Task: estimate the r2SCAN+rVV10 result for RuScAu2O6 (Imma).
Answer: largest atomic moment 1.04 μB, magnetisation 0.00 T, size of the spin polarisation at Fermi level 0.00 % and lead of parallel spins over the best other order -5 meV per magnetic atom

Task: estimate the r2SCAN+U result for Ni2Sc2O5 (P-1).
Answer: largest atomic moment 1.67 μB, magnetisation 0.00 T and lead of parallel spins over the best other order -65 meV per magnetic atom

Q: What does r2SCAN give for Al8Fe4Tm (I4/mmm) (remark: 4f moments left out)?
A: The largest atomic moment is 1.94 μB, the magnetisation is 0.42 T, the size of the spin polarisation at Fermi level is 46 % and the lead of parallel spins over the best other order is 4 meV per magnetic atom.

Q: What does r2SCAN give for Ni2Gd2O5 (P21/m)?
A: The largest atomic moment is 6.86 μB, the magnetisation is 0.00 T and the lead of parallel spins over the best other order is -12 meV per magnetic atom.

Q: What does r2SCAN+U give for NiTeO4 (P-421m)?
A: The largest atomic moment is 1.70 μB, the magnetisation is 0.00 T and the lead of parallel spins over the best other order is -17 meV per magnetic atom.

Task: estimate the r2SCAN result for V8Ti (I4/mmm).
Answer: largest atomic moment 1.70 μB, magnetisation 0.00 T, size of the spin polarisation at Fermi level 0.00 % and lead of parallel spins over the best other order -56 meV per magnetic atom

Task: estimate the r2SCAN result for Ti4Hf3Na5Te14 (R-3m) (remark: the magnetic order is undecided).
Answer: largest atomic moment 0.95 μB, magnetisation 0.07 T, size of the spin polarisation at Fermi level 50 % and lead of parallel spins over the best other order 0.0 meV per magnetic atom

Q: What does r2SCAN+U give for Ni6SiO8 (Fm-3m)?
A: The largest atomic moment is 1.66 μB, the magnetisation is 0.00 T and the lead of parallel spins over the best other order is -96.1 meV per magnetic atom.

Q: What does r2SCAN give for CoSrSb2S5 (P212121)?
A: The largest atomic moment is 2.41 μB, the magnetisation is 0.00 T and the lead of parallel spins over the best other order is -28 meV per magnetic atom.

Task: estimate the r2SCAN result for RuCo2Mg3 (P-3m1).
Answer: largest atomic moment 1.85 μB, magnetisation 0.00 T, size of the spin polarisation at Fermi level 0.00 % and lead of parallel spins over the best other order -7 meV per magnetic atom

Q: What does r2SCAN give for MgTa2Mn (P4/nmm) (remark: the magnetic order is undecided)?
A: The largest atomic moment is 3.29 μB, the size of the spin polarisation at Fermi level is 0.00 % and the lead of parallel spins over the best other order is -1 meV per magnetic atom.

Task: estimate the r2SCAN result for TcOsHf4Ba5KO18 (P2/m).
Answer: largest atomic moment 1.67 μB, magnetisation 0.00 T and lead of parallel spins over the best other order -48 meV per magnetic atom

Task: estimate the r2SCAN+U+rVV10 result for MoV2O7 (P21) (remark: the magnetic order is undecided).
Answer: largest atomic moment 0.85 μB, magnetisation 0.17 T and lead of parallel spins over the best other order 0.0 meV per magnetic atom

Q: What does r2SCAN+U+rVV10 give for CoSbO3 (P4/nmm)?
A: The largest atomic moment is 2.85 μB and the magnetisation is 0.00 T.

Task: estimate the r2SCAN+U result for Mn2SiO5 (P-1).
Answer: largest atomic moment 4.13 μB, magnetisation 0.00 T and lead of parallel spins over the best other order -3 meV per magnetic atom

Q: What does r2SCAN+rVV10 give for VBSeS3 (C2/m) (remark: the magnetic order is undecided)?
A: The largest atomic moment is 1.26 μB, the magnetisation is 0.00 T, the size of the spin polarisation at Fermi level is 0.00 % and the lead of parallel spins over the best other order is -1 meV per magnetic atom.

Q: What does r2SCAN+U give for Ti5O8 (R3) (remark: the magnetic order is undecided)?
A: The largest atomic moment is 0.68 μB, the magnetisation is 0.00 T and the lead of parallel spins over the best other order is -3 meV per magnetic atom.

Q: What does r2SCAN give for ZrCoGe (P-62m)?
A: The largest atomic moment is 1.40 μB, the magnetisation is 0.00 T, the size of the spin polarisation at Fermi level is 0.00 % and the lead of parallel spins over the best other order is -41 meV per magnetic atom.

Task: estimate the r2SCAN result for AlPtMn2 (I4/mmm).
Answer: largest atomic moment 3.80 μB, magnetisation 0.00 T, size of the spin polarisation at Fermi level 0.00 % and lead of parallel spins over the best other order -62 meV per magnetic atom

Q: What does r2SCAN give for GaVTi4 (P21/m)?
A: The largest atomic moment is 1.91 μB, the magnetisation is 0.00 T, the size of the spin polarisation at Fermi level is 0.00 % and the lead of parallel spins over the best other order is -29 meV per magnetic atom.

Q: What does r2SCAN+U give for Mn3Li8Ge4O15 (Cm)?
A: The largest atomic moment is 3.90 μB, the magnetisation is 0.00 T and the lead of parallel spins over the best other order is -161 meV per magnetic atom.

Q: What does r2SCAN+rVV10 give for SnGd2O4 (Immm)?
A: The largest atomic moment is 6.85 μB, the magnetisation is 0.00 T and the lead of parallel spins over the best other order is -3 meV per magnetic atom.

Q: What does r2SCAN give for Zn6Mn4Mg2K3P9 (C2/m)?
A: The largest atomic moment is 3.94 μB, the magnetisation is 0.00 T and the lead of parallel spins over the best other order is -181 meV per magnetic atom.

Q: What does r2SCAN+rVV10 give for VRu2O7 (P2/c)?
A: The largest atomic moment is 0.90 μB, the magnetisation is 0.00 T, the size of the spin polarisation at Fermi level is 0.00 % and the lead of parallel spins over the best other order is -57 meV per magnetic atom.

Q: What does r2SCAN+rVV10 give for Bi3RhCo2 (P63/mcm)?
A: The largest atomic moment is 1.55 μB, the magnetisation is 0.26 T, the size of the spin polarisation at Fermi level is 8 % and the lead of parallel spins over the best other order is 43 meV per magnetic atom.

Task: estimate the r2SCAN+rVV10 result for ZrCr2MgTe5 (Pmn21) (remark: the magnetic order is undecided).
Answer: largest atomic moment 3.67 μB, magnetisation 0.36 T, size of the spin polarisation at Fermi level 46 % and lead of parallel spins over the best other order 0.0 meV per magnetic atom

Task: estimate the r2SCAN+U result for Ba2Y2CuPtO8 (Pnma) (remark: the magnetic order is undecided).
Answer: largest atomic moment 0.67 μB, magnetisation 0.00 T and lead of parallel spins over the best other order 0.0 meV per magnetic atom

Q: What does r2SCAN+rVV10 give for VSnYS5 (P21/m)?
A: The largest atomic moment is 1.87 μB, the magnetisation is 0.00 T and the lead of parallel spins over the best other order is -6 meV per magnetic atom.

Task: estimate the r2SCAN+rVV10 result for CrAlPtSe4 (P21/m).
Answer: largest atomic moment 2.90 μB, magnetisation 0.00 T and lead of parallel spins over the best other order -5 meV per magnetic atom

Task: estimate the r2SCAN+U result for ZnFeO2 (P-4m2).
Answer: largest atomic moment 3.30 μB, magnetisation 0.00 T and lead of parallel spins over the best other order -96 meV per magnetic atom

Q: What does r2SCAN give for In2GeO2 (Immm)?
A: The largest atomic moment is 0.19 μB, the magnetisation is 0.00 T, the size of the spin polarisation at Fermi level is 0.00 % and the lead of parallel spins over the best other order is -10 meV per magnetic atom.

Task: estimate the r2SCAN result for Ti2HgTe4 (Fd-3m).
Answer: largest atomic moment 0.94 μB, magnetisation 0.11 T, size of the spin polarisation at Fermi level 95 % and lead of parallel spins over the best other order 4 meV per magnetic atom